a 5-atom Ti cluster on bare TiN(100), lowest form found, unreacted with the surface by RPBE (remark: the same calculation in r2SCAN+rVV10 missed its lab check) => binding energy per atom relative to isolated adatoms (positive = bound) 1.29 eV, ΔE per atom relative to bulk metal 1.06 eV, cluster binding energy per atom with respect to atoms in vacuum (> 0 if bound) 3.75 eV, fragmentation energy into adsorbed clusters of 3 and 2 atoms 2.22 eV
3-atom Ir cluster on bare hexagonal La2O3(0001), most stable isomer identified, with any surface reaction by r2SCAN+rVV10 (remark: this method missed its lab check; may include a change of the surface itself; it reacts with the surface, and a lower structure may well be missing) => binding energy per atom relative to isolated adatoms (positive = bound) 1.54 eV, ΔE per atom relative to bulk metal 2.96 eV, cluster binding energy per atom with respect to atoms in vacuum (> 0 if bound) 4.62 eV